Computed values

Calculations on a free-standing 2D crystal of Bi1 Sc1 Se2 Te1 with LDA (remark: doubtful) yield an ionization energy of 6.4 eV.
Calculations on a free-standing 2D crystal of lead selenide (2L, parallel, top-layer Pb over bottom-layer Se) with LDA (remark: doubtful) yield an ionization energy of 6.4 eV.
With PBE+rVV10L, we obtain for a free-standing 2D crystal of Bi2 Se2 Te1 (bilayer, parallel stacking, Se over Se) an ionization energy of 5.7 eV.
With optB88-vdW, we obtain for a free-standing 2D crystal of tungsten disulfide (2L, θ = 180°, S atop W) an ionization energy of 5.6 eV.
With GGA-PBE, we obtain for a free-standing 2D crystal of molybdenum ditelluride (180°-twisted bilayer with Te in the hollow position) an ionization energy of 4.9 eV.
With SCAN, we obtain for a free-standing 2D crystal of cadmium chloride (bilayer, parallel stacking, Cl over Cl) an ionization energy of 8.4 eV.
With PBE+D3(BJ), we obtain for a sheet of InS (two layers, turned 180°, S over a hollow) an ionization energy of 6.1 eV.
Calculations on a sheet of CdF2 (two layers, turned 180°, F over Cd) with PBE+D3(BJ) (remark: doubtful) yield an ionization energy of 8.5 eV.
Calculations on a free-standing 2D crystal of cobalt chloride (2L, parallel, top-layer Cl over bottom-layer Co) with rev-vdW-DF2 yield an ionization energy of 6.4 eV.
With HSE, we obtain for a free-standing 2D crystal of gallium selenide (bilayer, parallel stacking, Se over Se) an ionization energy of 6.1 eV.
Calculations on a free-standing 2D crystal of InGaSe₂ (indium gallium selenide) (2L, parallel, top-layer Se over bottom-layer In) with PBE+D3(BJ) (remark: doubtful) yield an ionization energy of 5.7 eV.
Calculations on a free-standing 2D crystal of indium monotelluride (bilayer, parallel stacking, Te over Te) with PBE+D3 yield an ionization energy of 5.2 eV.
Calculations on a sheet of HfSSe (two layers, parallel, S over Se) with PBE+D3(BJ) (remark: doubtful) yield an ionization energy of 5.7 eV.
With HSE, we obtain for a free-standing 2D crystal of Bi2 Se1 Te2 (2L, parallel, top-layer Te over bottom-layer Bi) an ionization energy of 5.4 eV.
Calculations on a free-standing 2D crystal of Mo1 Se1 Te1 (parallel-stacked bilayer with Te in the hollow position) with r²SCAN (remark: doubtful) yield an ionization energy of 5.7 eV.
Calculations on a free-standing 2D crystal of tungsten diselenide with r2SCAN+rVV10 yield an ionization energy of 5.3 eV.